Simulation summary

[DFT (r2SCAN)] Zr₄N₅ (2 0 1) in C2/m, no. 12, top layer N, then ZrN: E_vac − E_F = 3.17 eV
[r2SCAN+rVV10] rock-salt LaAs (1 0 0), top layer LaAs, then LaAs: E_vac − E_F = 3.85 eV
[DFT (r2SCAN)] SrRuO₃ (0 1 0) in C222₁, no. 20, top layer half a layer of Sr₂O₂, then 2 O: E_vac − E_F = 3.02 eV; vs experiment: SrRuO3 (perovskite, Pnma): work function = 5.2 eV
[r2SCAN+rVV10] La₂Te (1 0 1) in I4/mmm, no. 139, top layer La, then La and La: E_vac − E_F = 2.96 eV
[DFT (r2SCAN)] PrRh₃B (1 1 1) in Pm3̄m, no. 221, top layer PrRh₃, then B: E_vac − E_F = 3.89 eV
[DFT (r2SCAN)] Mo₂RhIr (0 0 1) in Pmm2, no. 25, top layer Rh, then Mo: E_vac − E_F = 4.76 eV
[DFT (r2SCAN)] Sc6Ga2CO in P4/mmm, (101) surface, ending in half a plane of Sc2O over ScGa: E_vac − E_F = 3.21 eV
[DFT (r2SCAN)] Cu3SiO4 in I-42m, (112) surface, ending in half a plane of O over 3 O: E_vac − E_F = 5.52 eV
[DFT (r2SCAN)] La₂NiRhZn₄ (1 0 0) in Amm2, no. 38, top layer half a layer of Zn, then LaNi: E_vac − E_F = 3.47 eV
[DFT (r2SCAN)] BaLaRh₄ (1 1 1) in F4̄3m, no. 216, top layer half a layer of Rh, then La: E_vac − E_F = 2.62 eV
[DFT (r2SCAN)] ScZrNi₄Al₂ (101̄0) in P6̄m2, no. 187, top layer half a layer of Al, then ZrNi₂: E_vac − E_F = 4.02 eV
[DFT (r2SCAN)] La5Ge6 in Cmmm, (010) surface, ending in La over Ge: E_vac − E_F = 2.29 eV
[DFT (r2SCAN)] TaSe4 in P4/mcc, (210) surface, ending in Se over Se, Se and Se: E_vac − E_F = 4.47 eV
[DFT (r2SCAN)] MnNb₃Se₆ (101̄1) in P6₃22, no. 182, top layer Se, then Nb and Se: E_vac − E_F = 4.58 eV
[DFT (r2SCAN)] Ca₂MgIr₄Ge₃ (1 0 0) in P4̄m2, no. 115, top layer CaIr₂Ge₂, then CaMgIr₂Ge: E_vac − E_F = 4.07 eV
[DFT (r2SCAN)] L12 Cu₃Zn (1 1 0), top layer 2 Cu, then CuZn: E_vac − E_F = 4.36 eV
[DFT (r2SCAN)] LaFeSi2 in Cmcm, (010) surface, ending in La over Si: E_vac − E_F = 2.44 eV
[DFT (r2SCAN)] CrFe₆Ge (0 0 1) in P4/mmm, no. 123, top layer 2 Fe, then CrFe: E_vac − E_F = 3.97 eV
[DFT (r2SCAN)] Zr₃ON (101̄0) in R3̄, no. 148, top layer half a layer of Zr₃ON, then Zr₃ON: E_vac − E_F = 3.06 eV
[DFT (r2SCAN)] Co₂GaGe₂ (0001) in P3̄m1, no. 164, top layer Ge, then Co: E_vac − E_F = 4.84 eV
[DFT (r2SCAN)] TaNb2Mn3 in P4/mmm, (001) surface, ending in Mn over Nb, Mn and Ta: E_vac − E_F = 3.85 eV
[DFT (r2SCAN)] Ca₃PdAg₂ (0 0 1) in P4/mmm, no. 123, top layer Ag, then Ca and Ag: E_vac − E_F = 3.79 eV
[DFT (r2SCAN)] LaPt₂B₂C (1 1 2) in I4/mmm, no. 139, top layer B, then LaPt₂C: E_vac − E_F = 3.73 eV
[DFT (r2SCAN)] Ta₃Si₂ (1 1 0) in P4/mbm, no. 127, top layer half a layer of Ta₂Si₂, then Si: E_vac − E_F = 4.50 eV